A (110) slab of Ti2FeRu2Rh3B2 [#55] was studied in r2SCAN meta-GGA, where its surface energy equals 2.58 J/m².
A (210) slab of Rb16Hg7TiF32 [#123] was studied in r2SCAN meta-GGA (remark: perhaps lowered by a distortion), where its surface energy equals 0.21 J/m².
The (10-1) surface of Sr2TmTaO6 [P21/c] was studied in r2SCAN meta-GGA, where its surface energy equals 1.34 J/m².
Within r2SCAN meta-GGA, a (1-10) slab of Mo12CrSi23 [#1] is found to have a surface energy of 2.02 J/m².
Within r2SCAN meta-GGA, a (100) slab of FeSi-type OsSi is found to have a surface energy of 2.41 J/m².
Within r2SCAN meta-GGA, the (001) surface of TaCo2B4 [Immm] (no spin) is found to have a surface energy of 2.79 J/m².
Within r2SCAN+U, a (011) slab of Li2Mn2Si4O11 [#2] is found to have a surface energy of 0.83 J/m².
A (01-15) slab of sapphire (Al2O3) was studied in r2SCAN+rVV10, where its surface energy equals 2.52 J/m². When Al2O3 (R-3c) is measured, the mean surface energy is 1 J/m² (from equilibrium with liquid nickel, sessile drop).
Within r2SCAN meta-GGA, a (110) slab of HgZn26O27 [#216] is found to have a surface energy of 1.10 J/m².
Within r2SCAN+rVV10, a (11-22) slab of Sc5Ge3 [#193] is found to have a surface energy of 1.63 J/m².
A (010) slab of Nd2GaTe [#63] was studied in r2SCAN meta-GGA, where its surface energy equals 0.30 J/m².
Within r2SCAN meta-GGA, the (10-10) surface of YPd2Al3 [P6/mmm] is found to have a surface energy of 1.49 J/m².
Within r2SCAN+rVV10, a (010) slab of PdGa15Ge4Sb8Te4 [#8] is found to have a surface energy of 0.70 J/m².
Within r2SCAN meta-GGA, the (221) surface of A15 Ta3Au [Pm-3n] is found to have a surface energy of 2.52 J/m².
The (010) surface of BiAuO2 [C2/c] was studied in r2SCAN meta-GGA, where its surface energy equals 0.12 J/m².
Within r2SCAN+rVV10, a (111) slab of Sc4TaRu5 [#123] is found to have a surface energy of 2.65 J/m².